Computed values

r²SCAN+rVV10 predicts that (cyclopentadienyl)trimethoxohafnium adsorbed on a full inhibitor layer of acetic acid (bound by AcOH + OH* → C2H3O2* + H2O; 3.4 per nm²), less one molecule per cell, on amorphous SiO$_{2}$ with 4.1×10¹⁴ OH/cm² (1.45 nm² surface unit cell) (remark: one patch of a glass that a learned potential made; the slab has a lower form) has a nearest-neighbour distance from the molecule's Hf to inhibitor O of 2.38 Å, a minimum Hf(molecule)–O(surface) distance of 2.37 Å, a minimum O(molecule)–Si(surface) distance of 1.80 Å, a z(Hf, precursor) − z(top heavy atom, undisturbed layer) of -0.7 Å and a Bader net charge of the adsorbate of 0.00 e.